Computed values

Within vdW-DF2, Ba2Au (space group P-3m1) (+3% shear strain between [11-20] and [0001]) is found to have a D(E) averaged from about 0.2 eV below to about 0.2 eV above E$_{F}$ of 0.894 states/eV per atom, a Fermi-surface average of v$_{F}$ of 4.032 10⁵ m/s, an E$_{strained}$ − E$_{unstrained}$ of 0.714 meV/atom and a tangential stress of 0.140 GPa.

W3Si4 (space group I4/mmm) was studied in PBEsol, where its lattice constant a equals 3.172 Å, its unit-cell edge length c equals 19.02 Å, its crystallographic density D$_{x}$ equals 11.52 g/cc and its mean NN distance equals 2.573 Å.

Within PET-OMat-S (machine-learned potential), Ta$_{2}$ZnC (space group R3m) is found to have an elastic stiffness coefficient c$_{44}$ of 86.16 GPa, a ν$_{VRH}$ of 0.261, a polycrystalline longitudinal sound velocity of 4.765 km/s, a speed of sound (shear waves, polycrystal) of 2.712 km/s and an elastic Debye temperature θ$_{D}$ of 367.3 K.

ScZn2 (space group Imma) (on the lattice of TmZn2) was studied in PBEsol, where its calculated band-gap energy equals 0.0 eV.

ordered Al$_{0.5}$In$_{0.5}$Pt (space group Cmcm) was studied in r²SCAN, where its resistivity ρ at 300 K equals 10 micro-ohm cm.

InAsS3 (space group C2/m) (on the lattice of InSbS3) was studied in r2SCAN+D4, where its calculated direct band gap equals 1.333 eV.

Within PET-OMAD-S (machine-learned potential), NbIr (space group P4/mmm) (uniaxially strained by -0.5% along [100]) (remark: without LO-TO splitting) is found to have a top zone-centre optical mode of 207 1/cm.

Within r²SCAN, ordered ScMoSn$_{0.75}$Ge$_{0.25}$ (space group I4mm) is found to have a formation enthalpy of -0.3 eV atom⁻¹.